Simulation summary

formula & case & functional & remark & adsorption energy, defined as E(adsorbate/surface) − E(surface) − E(free adsorbate) [eV] \\
\hline
AlCl3 adsorbed on aminated monoclinic HfO2(001), with 3.8 bridging NH2 and 3.8 bridging OH per nm² & coverage 0.95 per nm², intact & rev-vdW-DF2//r²SCAN+rVV10 & not checked against measurements; counts from the monomer, though the vapour can be largely dimers; the surface is metastable, as it has a lower form & -2.23 \\
1,3-dimethylimidazol-2-ylidene adsorbed on α-cristobalite SiO2(101) with 2.4 OSiMe3 and 2.4 OH per nm² & coverage 0.61 per nm², intact & RPBE-D3//r²SCAN+rVV10 & not checked against measurements; distant slab atoms move, so it may depend on the cell's size; one of several forms of this termination & -1.02 \\
Ti(OMe)4 adsorbed on Si(100)-(2×1), with one Cl on each dimer atom & coverage 0.85 per nm², intact & r²SCAN+rVV10 & not checked against measurements; counts from the monomer, though the vapour can be largely dimers; at best metastable, as a reacted form is lower in r2SCAN+rVV10 & -0.52 \\
SiMe3(NHSiMe3) adsorbed on β-Si3N4(0001) with 6.0 F and 6.0 NH per nm² & coverage 0.67 per nm², intact & rev-vdW-DF2//r²SCAN+rVV10 & not checked against measurements & -0.48 \\
TiCp(NMe2)3 adsorbed on hydroxylated α-Al2O3(0001), with 15.3 bridging OH per nm² & coverage 0.73 per nm², intact & rev-vdW-DF2//r²SCAN+rVV10 & not checked against measurements & -0.84 \\
W(NtBu)2(NMe2)2 adsorbed on Mo(110), with half a layer of O in threefold hollows (2×1) & coverage 0.55 per nm², intact & vdW-DF2 & not checked against measurements & -1.31 \\